Computed values

Compound	System	Method	Remark	ΔH_298 with respect to the isolated reactants [kJ mol⁻¹]
reactant complex of the gas-phase silylation Co(tmeda)Cl2 + SiHCl3 → Co(SiCl3)(tmeda)Cl + HCl	quartet; tmeda: tetramethylethylenediamine	PBE0-D3(BJ)//ωB97X-D3(BJ)	not checked against measurements	-22.2
pre-reaction complex of the gas-phase ligand exchange TaHBr4 + AlH3 → TaH2Br3 + AlH2Br	calculated as a singlet	ωB97M-V//ωB97X-D3(BJ)	not checked against measurements	-117.3
reactant complex of the gas-phase oxidative addition Rh(MeCp) + CH4 → RhH(MeCp)(CH3)	in the S = 1 spin state	PBE0-D3(BJ)//ωB97X-D3(BJ)	not checked against measurements	-44.2
complex of TaH(CH3O)4 with CH3OSiH2SiH3 formed when Ta(CH3O)5 and Si2H6 exchange ligands in the gas phase	calculated as a singlet	PBE0-D3(BJ)//ωB97X-D3(BJ)	not checked against measurements	-0.1
reactant adduct in the vapor-phase protolysis step Hf(NH2)I3 + NH3 → Hf(NH2)2I2 + HI	calculated as a singlet	r²SCAN-D4//ωB97X-D3(BJ)	not checked against measurements	-86.0
reactant adduct in the vapor-phase protolysis step Hf(CH3O)I3 + CH3OH → Hf(CH3O)2I2 + HI	calculated as a singlet	PBE0-D3(BJ)//ωB97X-D3(BJ)	not checked against measurements	-79.6
entrance-channel complex of the gas-phase SnCl2 + SiH2Cl2 → Sn(SiHCl2)Cl + HCl silylation	calculated as a singlet	PBE0-D3(BJ)//ωB97X-D3(BJ)	not checked against measurements	-28.9
pre-reaction complex of the gas-phase ligand exchange In(CH3)3 + SiCl(CH3)3 → In(CH3)2Cl + Si(CH3)4	calculated as a singlet	PW6B95-D3(BJ)//ωB97X-D3(BJ)	not checked against measurements	-27.8
product complex for the gas-phase protonolysis reaction Rh(NH2)F5 + NH3 → Rh(NH2)2F4 + HF	2S+1 = 2	ωB97M-V//ωB97X-D3(BJ)	not checked against measurements; spin-contaminated	-196.7
reactant complex of the gas-phase oxidative addition Rh(C2H4)(acac) + CH4 → RhH(C2H4)(acac)(CH3)	singlet; acac: acetylacetonate	PBE0-D3(BJ)//ωB97X-D3(BJ)	not checked against measurements	-52.0
complex of VHCl3 with BH2Cl formed when VCl4 and BH3 exchange ligands in the gas phase	2S+1 = 2	PBE0-D3(BJ)//ωB97X-D3(BJ)	not checked against measurements	-78.1
reactant complex of the gas-phase protolysis WHCp2F + HF → WCp2F2 + H2	calculated as a singlet	ωB97M-V//ωB97X-D3(BJ)	not checked against measurements	-62.5
pre-reaction complex of the gas-phase protolysis Al(CH3)2Cl + HN(CH3)2 → Al(N(CH3)2)(CH3)Cl + CH4	calculated as a singlet	PW6B95-D3(BJ)//ωB97X-D3(BJ)	not checked against measurements	-130.5
an intermediate of the gas-phase oxidative addition RuH2(PF3)3 + SiH2Cl2 → RuH3(SiHCl2)(PF3)3	singlet, with both the old and the new bonds	PW6B95-D3(BJ)//ωB97X-D3(BJ)	not checked against measurements	-127.7
reactant adduct in the vapor-phase protolysis step MoOCl3 + H2O2 → MoO(OOH)Cl2 + HCl	2S+1 = 2	ωB97M-V//ωB97X-D3(BJ)	not checked against measurements	-84.9
complex of Ti(C2H5)Cl3 with Al(C2H5)2(CH3) formed when Ti(CH3)Cl3 and Al(C2H5)3 exchange ligands in the gas phase	calculated as a singlet	ωB97M-V//ωB97X-D3(BJ)	not checked against measurements	-48.3